compound & symmetry & functional & density of states N(E) averaged over approximately E$_{F}$ ± 0.2 eV [states/eV per atom] & ⟨v$_{F}$⟩ [10⁵ m/s] \\
\hline
InMnTi$_{2}$ & P4/mmm, #123 & r2SCAN+rVV10 & 0.405 & 2.606 \\